According to r2SCAN with HSE06 band edges, S on F's site in Zr(PO4)F (space group C2/c) (remark: further charges may be stable) has a zero phonon line (electron capture at charge 0) of 3.34 eV, a relaxation energy (electron capture at charge 0) of 1.29 eV, a mean phonon energy (electron capture at charge 0) of 61 meV, a lower bound on the Huang Rhys factor (electron capture at charge 0) of 21.0, a classical barrier to nonradiative capture (electron capture at charge 0) of 0.82 eV and an emission peak if radiative (electron capture at charge 0) of 2.05 eV.
At the HSE06 level, the (110) surface of Bi3FeO6 (space group Cmc21) (ending in O over Bi, O and Fe, from the bulk band edges) shows an electron affinity of 2.87 eV.
According to r2SCAN+rVV10, AlPoCl (space group Pnnm) has a layer electron affinity of 3.35 eV, a layer thickness between outermost nuclei of 5.34 Å, a layer spacing in the crystal of 7.35 Å and a shortest contact between layers of 3.55 Å.
According to r2SCAN with HSE06 band edges, the Sr_i defect in SrAlF5 (space group P2_1/c) (under the most favorable growth conditions for the defect) (remark: further charges may be stable) has a formation energy with Fermi level in mid gap of -0.86 eV.
According to r2SCAN+rVV10 with HSE06 band edges, the S_i defect in Ba5Se4S (space group Immm) (under the most favorable growth conditions for the defect) (remark: further charges may be stable) has a formation energy with Fermi level in mid gap of 1.09 eV.
At the HSE06 level, the Li_Ga–O_N complex in wurtzite GaN shows a net spin moment (charge +1) of 2 μB, a net spin moment (charge 0) of 1 μB and a net spin moment (charge -1) of 0 μB.
According to HSE06, the N_Te defect in Zn5TeSe4 (space group I-4m2) has a transition level above valence band (0/-1) of 0.09 eV and a transition level below conduction band (0/-1) of 1.98 eV.
At the r²SCAN level, the V_P⁰ defect in Ca2Co12P7 (space group P-6) (Wyckoff position 1e (2/3, 1/3, 0), P-rich conditions) shows a unrelaxed formation energy of 3.61 eV and a change of net moment of 1.3 μB.